At the DFT-HSE06 level, N_Si at a Si dangling-bond site backed by three Si atoms near the Si(001)/Si2N2O interface (at a depth of 1.0 Å in the Si from interface 2) (remark: one site in one model; not checked against measurements) shows a passivation reaction energy (negative if exothermic) exchanging atoms with N2 molecules and Si (Fermi level at mid-gap of Si) of 0.25 eV.